r²SCAN+rVV10 + harmonic transition-state theory on rescaled rev-vdW-DF2 geometries and vibrations gives outward diffusion of H at the Si-terminated MnP-type RhSi(011) surface (axes b < a < c, the most weakly bound atom of an adsorbed layer of 10.1 H atoms/nm² (8 per cell), with the others left on the surface, from its most stable site up to 2.15 Å deep to that on the surface, no tunneling) (remark: not checked against measurements) a base-10 logarithm of the rate constant in s⁻¹ at 200 °C of 11.4, a base-10 logarithm of the rate constant in s⁻¹ at 300 °C of 11.7 and a base-10 logarithm of the rate constant in s⁻¹ at 400 °C of 11.9.

RPBE + harmonic transition-state theory on rescaled rev-vdW-DF2 geometries and vibrations gives indiffusion of atomic nitrogen at the nickel/silicon-terminated NiSi(010) surface (axes b < a < c, the most weakly bound atom of an adsorbed layer of 5.2 N atoms/nm² (3 per cell), with the others left on the surface, from its most stable site on the surface to that up to 2.15 Å deep) (remark: not checked against measurements) a base-10 logarithm of the rate constant in s⁻¹ at 200 °C of -12.3, a base-10 logarithm of the rate constant in s⁻¹ at 300 °C of -7.8 and a base-10 logarithm of the rate constant in s⁻¹ at 400 °C of -4.7.

transition-state theory on r²SCAN+rVV10 predicts that the reaction Si-O + H2S → Si-SH + H-O of one molecule with one Si-O bond in borophosphosilicate glass with three B and two P to 14 Si (modelled as Si28B6P4O75) (at one 1.6 Å bond picked for a low product, with the attacked Si bonded to 4 O, and the leaving O to 1 B and 1 Si at an angle of 140° to the bond) (remark: not checked against measurements; the glass is a bond-switching model; may be several orders of magnitude too high; no tunnelling or back reaction) has a log10(k/s⁻¹) at 25 °C, with the molecule already next to the bond of -27.9 and a log10 of the reaction rate per bond in s⁻¹ at 25 °C, in equilibrium with the gas at 1 bar of -29.7.

BEEF-vdW + harmonic transition-state theory on rescaled rev-vdW-DF2 geometries and vibrations predicts that inward diffusion of N at the Al-terminated Al3Ti(110) surface (the most weakly bound atom of an adsorbed layer of 5.7 N atoms/nm² (4 per cell), with the others left on the surface, from its most stable site on the surface to that up to 2.15 Å deep) (remark: not checked against measurements) has a base-10 logarithm of the rate constant in s⁻¹ at 200 °C of 8.5, a base-10 logarithm of the rate constant in s⁻¹ at 300 °C of 9.3 and a base-10 logarithm of the rate constant in s⁻¹ at 400 °C of 9.8.

r²SCAN+rVV10 + harmonic transition-state theory on rescaled rev-vdW-DF2 geometries and vibrations predicts that outward diffusion of O at the Ru(10-11) surface (1.5 O atoms/nm², from its most stable site 2.15 to 4.3 Å deep to that up to 2.15 Å deep) (remark: the same calculation in rev-vdW-DF2 missed its lab check) has a base-10 logarithm of the rate constant in s⁻¹ at 200 °C of -2.1, a base-10 logarithm of the rate constant in s⁻¹ at 300 °C of 0.6 and a base-10 logarithm of the rate constant in s⁻¹ at 400 °C of 2.5.

BEEF-vdW + harmonic transition-state theory on rescaled rev-vdW-DF2 geometries and vibrations predicts that out-diffusion of carbon at the (0001) face of titanium (1.9 C atoms/nm², from its most stable site 2.15 to 4.3 Å deep to that up to 2.15 Å deep) (remark: the same calculation in rev-vdW-DF2 missed its lab check; magnetic, but relaxed without spin; a whole plane shifted sideways, so it may depend on the slab's size) has a base-10 logarithm of the rate constant in s⁻¹ at 200 °C of -4.8, a base-10 logarithm of the rate constant in s⁻¹ at 300 °C of -1.7 and a base-10 logarithm of the rate constant in s⁻¹ at 400 °C of 0.5.

BEEF-vdW + harmonic transition-state theory on rescaled rev-vdW-DF2 geometries and vibrations gives penetration of atomic oxygen into the silicon-terminated (011) surface of IrSi (axes b < a < c, the most weakly bound atom of an adsorbed layer of 10.2 O atoms/nm² (8 per cell), with the others left on the surface, from its most stable site on the surface to that up to 2.15 Å deep) (remark: not checked against measurements; the layer reconstructs the surface, and other reconstructions may be lower; a whole plane shifted sideways, so it may depend on the slab's size; the highest saddle may be that of a move along the surface; the saddle leads to a state with a displaced host atom) a base-10 logarithm of the rate constant in s⁻¹ at 200 °C of -15.4, a base-10 logarithm of the rate constant in s⁻¹ at 300 °C of -10.5 and a base-10 logarithm of the rate constant in s⁻¹ at 400 °C of -7.0.

BEEF-vdW + harmonic transition-state theory on rescaled rev-vdW-DF2 geometries and vibrations gives S migration at Nb(110) (toward the bulk) (1.6 S atoms/nm², from its most stable site on the surface to that up to 2.15 Å deep) (remark: not checked against measurements) a base-10 logarithm of the rate constant in s⁻¹ at 200 °C of -18.1, a base-10 logarithm of the rate constant in s⁻¹ at 300 °C of -12.8 and a base-10 logarithm of the rate constant in s⁻¹ at 400 °C of -9.0.

r²SCAN+rVV10 + harmonic transition-state theory on rescaled rev-vdW-DF2 geometries and vibrations gives outward diffusion of C at the Sc-terminated ScSi(010) surface (axes c < a < b, 1.7 C atoms/nm², from its most stable site 2.15 to 4.3 Å deep to that up to 2.15 Å deep) (remark: not checked against measurements; run without spin, though it may be magnetic) a base-10 logarithm of the rate constant in s⁻¹ at 200 °C of -4.5, a base-10 logarithm of the rate constant in s⁻¹ at 300 °C of -1.5 and a base-10 logarithm of the rate constant in s⁻¹ at 400 °C of 0.7.

BEEF-vdW + harmonic transition-state theory on rescaled rev-vdW-DF2 geometries and vibrations predicts that outward diffusion of P at the Si-terminated hexagonal MoSi2(10-11) surface (1.4 P atoms/nm², from its most stable site up to 2.15 Å deep to that on the surface) (remark: not checked against measurements; a host atom moved far off its site; metastable, as a structure with a displaced host atom lies over 1 eV lower; the saddle leads to a state with a displaced host atom) has a base-10 logarithm of the rate constant in s⁻¹ at 200 °C of 5.4, a base-10 logarithm of the rate constant in s⁻¹ at 300 °C of 6.7 and a base-10 logarithm of the rate constant in s⁻¹ at 400 °C of 7.7.

transition-state theory on r²SCAN+rVV10 predicts that the reaction Si-O + HF → Si-F + H-O of one molecule with one Si-O bond in Y2Si2O7 glass (at one 1.67 Å bond picked as typical, with the attacked Si bonded to 4 O, and the leaving O to 2 Si at an angle of 123° to the bond) (remark: not checked against measurements; a learned potential made the glass; other bonds change too; the search is unsure in glasses with a metal; the highest of 2 saddles; the H passes by way of another atom; rough, as the saddle's unstable mode wasn't resolved; a higher saddle may lie on the way; no tunnelling or back reaction) has a log10(k/s⁻¹) at 400 °C, with the molecule already next to the bond of -6.4, a log10 of the reaction rate per bond in s⁻¹ at 400 °C, in equilibrium with the gas at 1 bar of -6.6, a log10(k/s⁻¹) at 900 °C, with the molecule already next to the bond of 1.7 and a log10 of the reaction rate per bond in s⁻¹ at 900 °C, in equilibrium with the gas at 1 bar of -1.2.

transition-state theory on r²SCAN+rVV10 predicts that the reaction Si-CH3 + HBr → Si-Br + CH4 of one molecule with one Si-CH3 bond in methylated silica glass (SiCOH) with equal numbers of methyl groups and Si atoms (simulation cell Si22C22O33H66) (at one 1.84 Å bond picked as typical, with the attacked Si bonded to 3 O and 1 C, and the leaving C to 3 H and 1 Si at angles of 109°, 112° and 112° to the bond) (remark: not checked against measurements; the glass is a bond-switching model; may be several orders of magnitude too high; no tunnelling or back reaction) has a log10(k/s⁻¹) at 25 °C, with the molecule already next to the bond of -21.3 and a log10 of the reaction rate per bond in s⁻¹ at 25 °C, in equilibrium with the gas at 1 bar of -21.4.

r²SCAN+rVV10 + harmonic transition-state theory on rescaled rev-vdW-DF2 geometries and vibrations gives outward diffusion of S at the Si-terminated NbSi2(10-12) surface (1.0 S atoms/nm², from its most stable site up to 2.15 Å deep to that on the surface) (remark: not checked against measurements; a host atom moved far off its site; metastable, as a structure with a displaced host atom lies over 1 eV lower; a lower route may have been missed; rough, as the saddle is mainly a motion of other atoms; the saddle leads to a state with a displaced host atom) a base-10 logarithm of the rate constant in s⁻¹ at 200 °C of 10.5, a base-10 logarithm of the rate constant in s⁻¹ at 300 °C of 10.9 and a base-10 logarithm of the rate constant in s⁻¹ at 400 °C of 11.2.

RPBE + harmonic transition-state theory on rescaled rev-vdW-DF2 geometries and vibrations gives out-diffusion of hydrogen at the (100) face of tungsten (1.2 H atoms/nm², from its most stable site up to 2.15 Å deep to that on the surface, no tunneling) (remark: the same calculation in rev-vdW-DF2 missed its lab check; almost no barrier, so only a formal rate) a base-10 logarithm of the rate constant in s⁻¹ at 200 °C of 13.0, a base-10 logarithm of the rate constant in s⁻¹ at 300 °C of 13.1 and a base-10 logarithm of the rate constant in s⁻¹ at 400 °C of 13.1.

rev-vdW-DF2 + harmonic transition-state theory gives outward diffusion of boron at the ferromagnetic Ni(100) surface (1.8 B atoms/nm², from its most stable site 2.15 to 4.3 Å deep to that up to 2.15 Å deep) (remark: not checked against measurements; a whole plane shifted sideways, so it may depend on the slab's size; the saddle leads to a state with a displaced host atom) a base-10 logarithm of the rate constant in s⁻¹ at 200 °C of 4.0, a base-10 logarithm of the rate constant in s⁻¹ at 300 °C of 5.6 and a base-10 logarithm of the rate constant in s⁻¹ at 400 °C of 6.7.

transition-state theory on r²SCAN+rVV10 predicts that the reaction Ge-O + NH3 → Ge-NH2 + H-O of one molecule with one Ge-O bond in amorphous GeO2 (at one 1.77 Å bond picked as typical, with the attacked Ge bonded to 4 O, and the leaving O to 2 Ge at an angle of 113° to the bond) (remark: not checked against measurements; a learned potential made the glass; other bonds change too; may be several orders of magnitude too high; includes the molecule's move from another atom, where it may react more easily; the attacked bond doesn't fully break; no tunnelling or back reaction) has a log10(k/s⁻¹) at 25 °C, with the molecule already next to the bond of -22.0.

rev-vdW-DF2 + harmonic transition-state theory predicts that nitrogen outdiffusion at silicon-terminated tetragonal WSi2(112) (the most weakly bound atom of an adsorbed layer of 9.7 N atoms/nm² (8 per cell), with the others left on the surface, from its most stable site up to 2.15 Å deep to that on the surface) (remark: not checked against measurements; the layer reconstructs the surface, and other reconstructions may be lower; the highest saddle may be that of a move along the surface) has a base-10 logarithm of the rate constant in s⁻¹ at 200 °C of 1.3, a base-10 logarithm of the rate constant in s⁻¹ at 300 °C of 3.4 and a base-10 logarithm of the rate constant in s⁻¹ at 400 °C of 4.9.

rev-vdW-DF2 + harmonic transition-state theory predicts that out-diffusion of boron at the (111) face of molybdenum (1.9 B atoms/nm², from its most stable site up to 2.15 Å deep to that on the surface) (remark: not checked against measurements; a host atom moved far off its site; a whole plane shifted sideways, so it may depend on the slab's size) has a base-10 logarithm of the rate constant in s⁻¹ at 200 °C of -3.5, a base-10 logarithm of the rate constant in s⁻¹ at 300 °C of -0.7 and a base-10 logarithm of the rate constant in s⁻¹ at 400 °C of 1.2.

transition-state theory on r²SCAN+rVV10 predicts that the reaction La-O + CH3OH → La-OCH3 + H-O of one molecule with one La-O bond in amorphous LaAlO3 (at one 2.64 Å bond picked as typical, with the attacked La bonded to 7 O, and the leaving O to 2 Al and 1 La at angles of 92° and 113° to the bond) (remark: not checked against measurements; a learned potential made the glass; other bonds change too; may be several orders of magnitude too high; the search is unsure in glasses with a metal; rough, as the saddle's unstable mode wasn't resolved; the attacked bond doesn't fully break; no tunnelling or back reaction) has a log10(k/s⁻¹) at 25 °C, with the molecule already next to the bond of 5.4 and a log10 of the reaction rate per bond in s⁻¹ at 25 °C, in equilibrium with the gas at 1 bar of -35.4.

r²SCAN+rVV10 + harmonic transition-state theory on rescaled rev-vdW-DF2 geometries and vibrations gives indiffusion of atomic carbon at the silicon/titanium-terminated TiSi(210) surface (axes b < c < a, 1.0 C atoms/nm², from its most stable site on the surface to that up to 2.15 Å deep) (remark: not checked against measurements) a base-10 logarithm of the rate constant in s⁻¹ at 200 °C of 6.9, a base-10 logarithm of the rate constant in s⁻¹ at 300 °C of 8.0 and a base-10 logarithm of the rate constant in s⁻¹ at 400 °C of 8.7.

RPBE + harmonic transition-state theory on rescaled rev-vdW-DF2 geometries and vibrations gives penetration of atomic nitrogen into the silicon-terminated (111) surface of NiSi2 (the most weakly bound atom of an adsorbed layer of 5.9 N atoms/nm² (3 per cell), with the others left on the surface, from its most stable site up to 2.58 Å deep to that 2.58 to 5.16 Å deep) (remark: not checked against measurements; the layer reconstructs the surface, and other reconstructions may be lower; a whole plane shifted sideways, so it may depend on the slab's size) a base-10 logarithm of the rate constant in s⁻¹ at 200 °C of -3.4, a base-10 logarithm of the rate constant in s⁻¹ at 300 °C of -0.5 and a base-10 logarithm of the rate constant in s⁻¹ at 400 °C of 1.5.

transition-state theory on r²SCAN+rVV10 predicts that the reaction Ge-Se + HCl → Ge-Cl + H-Se of one molecule with one Ge-Se bond in GeSe2 glass (at one 2.36 Å bond picked as typical, with the attacked Ge bonded to 4 Se, and the leaving Se to 2 Ge at an angle of 102° to the bond) (remark: not checked against measurements; a learned potential made the glass; may be several orders of magnitude too high; no tunnelling or back reaction) has a log10(k/s⁻¹) at 25 °C, with the molecule already next to the bond of 2.6 and a log10 of the reaction rate per bond in s⁻¹ at 25 °C, in equilibrium with the gas at 1 bar of -12.6.

transition-state theory on r²SCAN+rVV10 predicts that the reaction Zr-O + NH3 → Zr-NH2 + H-O of one molecule with one Zr-O bond in Zr2Al2O7 glass (at one 2.02 Å bond picked as typical, with the attacked Zr bonded to 7 O, and the leaving O to 1 Al and 2 Zr at angles of 106° and 121° to the bond) (remark: not checked against measurements; a learned potential made the glass; other bonds change too; may be several orders of magnitude too high; the search is unsure in glasses with a metal; includes the molecule's move from another atom, where it may react more easily; the attacked bond doesn't fully break; no tunnelling or back reaction) has a log10(k/s⁻¹) at 25 °C, with the molecule already next to the bond of 7.9.

transition-state theory on r²SCAN+rVV10 gives the reaction As-As + HF → As-F + H-As of one molecule with one As-As bond in As2Se3 glass (at one 2.57 Å bond picked for a low product, with the attacked As bonded to 2 Se and 1 As, and the leaving As to 2 Se and 1 As at angles of 97° and 98° to the bond) (remark: not checked against measurements; a learned potential made the glass; other bonds change too; may be several orders of magnitude too high; a higher saddle may lie on the way; no tunnelling or back reaction) a log10(k/s⁻¹) at 25 °C, with the molecule already next to the bond of -16.4 and a log10 of the reaction rate per bond in s⁻¹ at 25 °C, in equilibrium with the gas at 1 bar of -18.0.

transition-state theory on r²SCAN+rVV10 predicts that the reaction W-O + H2O → W-OH + H-O of one molecule with one W-O bond in WO3 glass (at one 1.83 Å bond picked as typical, with the attacked W bonded to 6 O, and the leaving O to 2 W at an angle of 112° to the bond) (remark: not checked against measurements; a learned potential made the glass; other bonds change too; its cells are open ones, with large voids; the search is unsure in glasses with a metal; includes the molecule's move from another atom, where it may react more easily; the attacked bond doesn't fully break; no tunnelling or back reaction) has a log10(k/s⁻¹) at 400 °C, with the molecule already next to the bond of 1.3 and a log10(k/s⁻¹) at 900 °C, with the molecule already next to the bond of 6.5.

transition-state theory on r²SCAN+rVV10 gives the reaction Ti-O + NH3 → Ti-NH2 + H-O of one molecule with one Ti-O bond in SrTiO3 glass (at one 1.78 Å bond picked as typical, with the attacked Ti bonded to 4 O, and the leaving O to 1 Ti and 3 Sr at angles of 99°, 108° and 133° to the bond) (remark: not checked against measurements; a learned potential made the glass; other bonds change too; the search is unsure in glasses with a metal; includes the molecule's move from another atom, where it may react more easily; the attacked bond doesn't fully break; no tunnelling or back reaction) a log10(k/s⁻¹) at 400 °C, with the molecule already next to the bond of 2.4 and a log10(k/s⁻¹) at 900 °C, with the molecule already next to the bond of 7.1.

r²SCAN+rVV10 + harmonic transition-state theory on rescaled rev-vdW-DF2 geometries and vibrations gives inward diffusion of N at the Co/Si-terminated CoSi(100) surface (the most weakly bound atom of an adsorbed layer of 5.1 N atoms/nm² (4 per cell), with the others left on the surface, from its most stable site on the surface to that up to 2.15 Å deep) (remark: not checked against measurements; the slab may have a lower magnetic state; metastable, as a structure with two adatoms bonded lies lower; the saddle leads to a state with a displaced host atom) a base-10 logarithm of the rate constant in s⁻¹ at 200 °C of 3.6, a base-10 logarithm of the rate constant in s⁻¹ at 300 °C of 5.3 and a base-10 logarithm of the rate constant in s⁻¹ at 400 °C of 6.5.